First-principles data

formula; system; functional; remark; EB(Y 3d5/2) − EB(substrate Y 3d5/2) [eV]
clean (111) facet of bixbyite-structured Y2O3; "surface Y atom (bonded to 5 O, and to Cl of the adsorbate; 1.1 Å below the adsorbate-free surface's top heavy atom; Y-O 2.17 to 2.55 Å, Y-adsorbate Cl 2.91 Å) beside reacted HfCl4 (split into Cl3Hf (on O and Y) and Cl (on Y)), coverage 0.52 per nm²"; PBEsol ΔSCF on r2SCAN+rVV10 geometries; "its lab check passed, but had no case like this; other products may be lower; less sure for a transition metal in a compound"; 0.67